Computed values

* β-ZrF₄ (100) facet, reaction Zr* + 4 F* + 3 Si(CH3)3(OCH3)(g) → Zr vacancy + ZrF(OCH3)3(g) + 3 SiF(CH3)3(g) at a top Zr atom (originally bonded to 6 F), simulation cell with a 1.54 nm² cross-section parallel to the surface: rev-vdW-DF2//r²SCAN+rVV10 (remark: r2SCAN+rVV10 missed its lab check on which materials etch) net reaction energy per atom removed 2.32 eV
* an isolated pair of neutral Ga and Y atoms, lowest electronic state found, the interaction energy over the bare nuclei's repulsion: scalar-relativistic r²SCAN (remark: not checked against measurements) Coulomb screening factor for atoms 2.2 Å apart -2.11e-05, Coulomb screening factor for atoms 2.4 Å apart -0.000163
* atomic sulfur on Ir(100), S at its most stable site, 1.7 atoms/nm²: rev-vdW-DF2 (remark: the real surface reconstructs, unlike this one) lowest of the three S normal-mode frequencies in a rigid host 199 cm⁻¹, vibrational wavenumber of S in the frozen host (intermediate mode of three) 200 cm⁻¹, S local vibrational mode (LVM) frequency, highest of three, host frozen 307 cm⁻¹
* the bcc W(110) / C40 TaSi2(0001) junction, listed from the bottom up, matched at 11:4 surface cells, strained by up to 1.9%, each crystal's close-packed rows turned from the last one's by 11°: r²SCAN + Landauer transport (remark: this method missed its lab check on sharp joins of pure metals; an idealized interface) AR 2.99 fΩ m², average reflection probability R for electrons incident from the lower W side 75.3 %, R̄ for electrons incident from the upper TaSi₂ 42.6 %, ballistic Landauer conductance per unit area 0.1972 ×10¹⁵ S/m²
* aqueous conversion of [Ni(C4H4O6)(H2O)5] (octahedral, triplet, ligand bound by 1 carboxyl O, protonated at alcohol O ×2) to [Ni(C4H4O6)(H2O)3] (octahedral, triplet, ligand bound by 1 alcohol OH and 2 carboxyl O, protonated at alcohol O and coordinated alcohol O), balanced by liquid water; ligand, in any protonation state: L-tartrate: PBE0-D3(BJ)/SMD//B3LYP-D4 with no outer waters (remark: not checked against measurements) standard Gibbs energy change (ΔG°, 25 °C) -6.3 kJ mol⁻¹
* Σ41 (540)[001] symmetric tilt grain boundary in CsCl-type IrAl: r2SCAN (remark: not checked against measurements; a lower structure may exist; may depend on the cell's size) work of separation 3.00 J m-2
* amorphous InGaZnO4 (cooled at 270 K/ps), In atom (bonded to 5 O; 3.28 Å from the defect) at interstitial H (charge -1; as a hydroxyl; nearest metals Ga at 2.3 Å, Ga at 2.8 Å, In at 3.3 Å, In at 3.3 Å and In at 3.6 Å): HSE06 on r²SCAN geometries (remark: such values missed their lab check, which had only other elements; a learned potential made the glass; metals trap two of the electrons, and in HSE06 such forms are almost never as stable as charge +1) C_Q (e²qQ/h) of ¹¹⁵In 355 MHz
* Ga-Zn-O in the amorphous phase (Ga:Zn at. ratio 1:1), O atom (neighbours Ga at 1.85 Å (which has 4 O), Zn at 1.94 Å (3 O), Zn at 2.02 Å (4 O), Zn at 2.09 Å (3 O); 2.77 Å from the defect) at an O vacancy (charge +1; the missing O was bonded to 4 Zn; nearest metals Zn at 1.9 Å, Zn at 1.9 Å, Zn at 2.1 Å, Zn at 2.8 Å and Ga at 3.3 Å): LAK on r²SCAN geometries (remark: not checked against measurements; a learned potential made the glass; this form is never the stable one in HSE06) isotropic ¹⁷O hyperfine constant a_iso -76.0 MHz, ¹⁷O hyperfine coupling A_xx (smallest-magnitude principal value) -65.0 MHz, principal value of A(¹⁷O) with the second-largest magnitude -65.0 MHz, principal ¹⁷O hyperfine coupling constant of largest magnitude -99.0 MHz
* ScAgGe in P-62m, r2SCAN structure: r²SCAN+SOC + Boltzmann transport with a constant mean free path (remark: the same calculation in r2SCAN missed its lab check; the mean Hall coefficient's sign depends on the scattering that is assumed; so anisotropic that a polycrystal's value can lie far from the mean) normal Hall coefficient at 295 K (low field along a, negative for n-type conduction) -44.9 ×10⁻¹⁰ m³/C, ordinary part of the weak-field Hall coefficient at 295 K for H//c (R_H < 0 if electron-like) 62.6 ×10⁻¹⁰ m³/C, directionally averaged low-field Hall coefficient R_0 at T = 295 K -9.09 ×10⁻¹⁰ m³/C
* niobium disilicide in P6₂22, no. 180, Siᵢ: RPBE + transition-state theory with r²SCAN vibrations (remark: the same calculation in r2SCAN missed its lab check on diffusion in compounds) log10 D_defect (cm²/s) at 300 °C, in-plane (⊥ c) -6.0
* reaction HiPr-amd* → iPr-amd* + H* on Si-terminated NiSi2(111), HiPr-amd: N,N'-diisopropylacetamidine, iPr-amd: N,N'-diisopropylacetamidinate: rev-vdW-DF2 (remark: not checked against measurements) surface reaction energy ΔE, each adsorbate in its own cell -0.17 eV
* O vacancy with added N near the amorphous SiO₂/amorphous InGaZnO₄ interface, z = 0.8 Å into amorphous InGaZnO₄, with z = 0 at interface 1: HISS (remark: one site in one model; a lower structure may be missing; the passivant doesn't stay bonded at the defect; includes a wider rearrangement of the stack; an unsure charge correction; its depth differs with its charge; not checked against measurements) energy of reaction for passivation, atoms referenced to N₂ molecules, Fermi energy at midgap of a-InGaZnO₄ (negative = exothermic) 0.61 eV, ΔE of the reaction defect + NH₃ → passivated defect + 3/2 H₂ at E_F = midgap of amorphous InGaZnO₄ (ΔE < 0 exothermic) 1.84 eV
* the gas-phase dissociation CpH → Cp + H, parent molecule: cyclopentadiene: CCSD(T)//ωB97X-D3(BJ) (remark: not checked against measurements) BDE at 0 K 3.48 eV
* abstraction reaction BBr₃ + SiH₃ → BBr₂ + SiH₃Br in the gas phase: ωB97M-V//ωB97X-D3(BJ) Eckart tunneling correction factor for the highest transition state at 100 °C 1, Eckart tunneling correction factor for the highest transition state at 200 °C 1, Eckart tunneling correction factor for the highest transition state at 300 °C 1, Eckart tunneling correction factor for the highest transition state at 400 °C 1
* Ga/Ta co-substituted anatase TiO₂ with 1 Ga and 1 Ta on the Ti sublattice per 8 f.u., stress-free P4̄2m cell, most stable atomic arrangement found: PBEsol (remark: not checked against measurements) lowest non-acoustic phonon frequency at the gamma point (24-atom cell, LO-TO splitting omitted) 63 cm⁻¹, highest optical phonon frequency at q = 0 (24-atom cell, no non-analytical correction) 842 cm⁻¹
* the gas-phase dissociative ionization e⁻ + SiFI → SiI⁺ + F + 2 e⁻: r²SCAN-D4//ωB97X-D3(BJ) (remark: not checked against measurements) thermochemical threshold E_th(0 K) 13.40 eV
* ruthenium monoaluminide in Pm3̄m, no. 221, cleavage on the (310) plane, both surfaces Ru–Al terminated, initial interplanar distance 0.94 Å at the cleavage plane: r2SCAN (remark: r2SCAN probably overstates the clean faces' magnetism) rigid decohesion energy at an opening of 1.4 Å 3.953 J m-2, rigid decohesion energy at an opening of 1.9 Å 4.819 J m-2, rigid decohesion energy at an opening of 2.6 Å 5.457 J m-2, rigid decohesion energy at an opening of 3.6 Å 5.775 J m-2, ideal work of separation (rigid, fully separated) 5.879 J m-2
* bixbyite In2O3 in Ia-3, interstitial N, charge +1, spin 1, about C1 symmetry, nucleus: In with 6 O at 2.07 to 2.25 Å, 2.94 Å from the atom with the most spin: DD-PBE0 on HSE06 geometries e²Qq/h of ¹¹⁵In 254 MHz, Voronoi spin population of the atom 0.011 electrons
* Mo(C2H5)Cp2Cl adsorbed on Mo(110): rev-vdW-DF2 (remark: some starts fell apart, so it may be short-lived) d(C–H) in the adsorbate 1.15 angstrom, d(Mo–Cl) in the adsorbate 2.65 angstrom
* precursor complex for gas-phase formation of W(SiH₂ClO)ClF₄ by addition of WOF₄ and SiH₂Cl₂, singlet spin state: ωB97X-D3(BJ) relative entropy at 298 K and 1 bar (vs. separated reactants) -147.1 J/(mol K), sum of Hirshfeld charges on the atoms of the first reactant -0.12 e
* gas-phase reaction [BH2(OiPr)]2 → 2 BH2(OiPr): r²SCAN-D4//PBE0-D3(BJ) (remark: not checked against measurements) ΔH_diss(298 K) 51.6 kJ mol⁻¹
* gas-phase ion-pair process e⁻ + BH₂(NCO) → BH₂⁺ + NCO⁻ + e⁻: CCSD(T)//ωB97X-D3(BJ) (remark: not checked against measurements) thermochemical threshold E_th(0 K) 10.51 eV
* N₂ adsorbed on the Ru (101̄5) facet: RPBE//rev-vdW-DF2 (remark: the same calculation in rev-vdW-DF2 missed its lab check) adsorption energy, with more negative values meaning stronger binding -0.12 eV, formation energy w.r.t. NH₃(g) + H₂(g) 1.49 eV
* amorphous Al₂O₃ surface bearing 7.2 OH groups per nm², reaction Mo(C6H6)2 → Mo(C6H6)* + C6H6 at a full inhibitor layer of (dimethylamino)trimethylsilane (bound by SiMe3(NMe2) + H* → SiC3H9* + C2H7N; 2.7 per nm²), less one molecule per cell,, cell footprint 1.11 nm²: r²SCAN+rVV10 (remark: not checked against measurements; a structure isn't fully relaxed; from a constrained structure, not a true saddle; one patch of a glass that a learned potential made; the slab has a lower form; the true top may be higher) transition-state level, with the zero of energy at the separated reactants 0.44 eV, TS energy on the inhibited surface relative to that on the uninhibited surface, each at its best site -0.47 eV